ordered CsYS1.5Te0.5 [P3m1], (11-20) surface plane, 4.1 Å thick film | HISS+SOC | CBM depth below vacuum 1.85 eV
ordered CaAuP0.5Sb0.5 [P3m1], (11-20) surface plane, 4.4 Å thick film | r2SCAN meta-GGA | CBM depth below vacuum 2.90 eV